Task: estimate the r2SCAN result for an O atom (bonded to 2 Ga and 2 Zn; 3.27 Å from the defect) at an O vacancy holding one H (charge -1; as H on metal; the missing O was bonded to 2 In, 1 Ga and 1 Zn; nearest metals In at 1.3 Å, In at 2.1 Å, Ga at 2.3 Å, Zn at 2.7 Å and Ga at 3.4 Å) in a-InGaZnO4 model prepared by cooling at 3 K/ps (remark: such values missed their lab check; a learned potential made the glass; metals trap two of the electrons, and in HSE06 such forms are almost never as stable as charge +1).
Answer: quadrupole coupling C_Q of ¹⁷O 2.65 MHz and field-gradient asymmetry η 0.64